Calculated properties

HSE06 predicts that monoclinic sodium hexafluoroscandate has a calculated minimum direct energy gap of 9.33 eV and a calculated electronic band gap E_g with SOC included of 9.33 eV.

HSE06 gives In7Te10 (space group R32, #155) a calculated minimum direct energy gap of 1.73 eV, a calculated electronic band gap E_g with SOC included of 1.56 eV and a calculated lowest direct bandgap including spin-orbit interaction of 1.56 eV.

HSE06 predicts that KYbO2 (space group P63/mmc) has a calculated minimum direct energy gap of 4.96 eV.

HSE06 gives FeSc(AsO4)2 (space group I-4m2, #119) a calculated minimum direct energy gap of 3.87 eV.

r²SCAN+rVV10 gives PtAuCl4 (space group P-1, #2) a calculated minimum direct energy gap of 0.50 eV and a calculated electronic band gap E_g with SOC included of 0.34 eV.

HSE06 predicts that sodium orthothioborate (Na3BS3) (space group C2/c, #15) has a calculated minimum direct energy gap of 3.76 eV and a calculated electronic band gap E_g with SOC included of 3.64 eV.

HSE06 gives CsRb2Sn2F7 (space group C2/m, #12) a calculated minimum direct energy gap of 4.46 eV, a calculated electronic band gap E_g with SOC included of 4.18 eV and a calculated lowest direct bandgap including spin-orbit interaction of 4.42 eV.

r2SCAN gives Cd6PdO8 (space group Fm-3m, #225) a calculated minimum direct energy gap of 0.57 eV.